HfMoTaW in No. 99; PBEsol; C13: 157.1 GPa; C33: 294.9 GPa; C44: 48.50 GPa; direction-averaged Drude plasma frequency: 7.569 eV; in-plane Drude plasma frequency: 7.651 eV; Drude plasma energy ħω_p along the c axis: 7.403 eV